- LiAuBr2 [R-3m]: r2SCAN meta-GGA mean atomic volume 26.1 Å³ per atom
- In4S3Se3 [C2]: PET-MAD-S 1.6 (machine-learned potential) bulk modulus K 71 GPa
- YPtGa4(110) surface [Cmcm], film thickness 12.2 Å: optB88-vdW work function Φ 3.65 eV
- InGa2Al5As8 [Cm], thallium replacing aluminum (TlAl) (site 1 of 5), 1 in every 10 substituted: HSE06 hybrid DFT (remark: doubtful: it includes the strain energy of another functional's geometry) substitutional energy 1.54 eV
- Ti4ZnGeC2(11-20) surface [P-6m2], film thickness 6.1 Å: r2SCAN meta-GGA specific surface energy 2.32 J m⁻²
- Sr2NbO4(100) surface [I4/mmm], film thickness 6.0 Å: DFT (PBEsol) electronic density of states near the Fermi level (within about 0.2 eV) 0.505 states/eV per atom
- Ta2WAl [P4/mmm], germanium replacing aluminum (GeAl), 1 in every 8 substituted: rev-vdW-DF2 electronic density of states near the Fermi level (within about 0.4 eV) 0.611 states/eV per atom
- MnRhCoGa(110) surface [F-43m], film thickness 8.2 Å: HSE06 hybrid DFT (remark: doubtful) work function Φ 4.52 eV
- Pt6Cu5Sb [Immm]: r2SCAN meta-GGA electronic density of states near the Fermi level (within about 0.4 eV) 0.413 states/eV per atom
- Zr2N [I4_1/amd]: BEEF-vdW electronic density of states near the Fermi level (within about 0.2 eV) 0.428 states/eV per atom
- FeGa [R-3m], Sn substituting for Ga (site 1 of 3), 1 in 13: SOGGA electronic density of states near the Fermi level (within about 0.4 eV) 0.765 states/eV per atom, spin polarization around the Fermi energy -40.96 %, net spin magnetic moment per cell 23.94 μ_B, largest local spin magnetic moment μ_spin 2.135 μ_B
- La2Ru3Co [R-3m], neutral Ru-on-La antisite, 24-atom cell, from the pure elements: r2SCAN meta-GGA (remark: doubtful: it includes the strain energy of another functional's geometry) defect formation enthalpy ΔHf 2.54 eV
- Gd6MoO12 [R-3]: DFT (PBEsol) C13 94.82 GPa, C33 247.6 GPa, C44 68.32 GPa, largest local spin magnetic moment μ_spin 6.831 μ_B, Hill-averaged Poisson ratio 0.308
- Al2Te2ClI [Cm], neutral vacancy on the chlorine sublattice (VCl), 36-site supercell: r2SCAN+D4 net spin magnetic moment per cell 1 μ_B, largest local spin magnetic moment μ_spin 0.349 μ_B
- Ti5Te4 [I4/m], bromine replacing tellurium (BrTe), 1 in every 12 substituted: PET-MAD-S 1.6 (machine-learned potential) substitutional energy 0.46 eV
- ZnHgSSe [Cc]: DFT (PBEsol) vt (polycrystal) 1.834 km/s, θD from elastic constants 213.6 K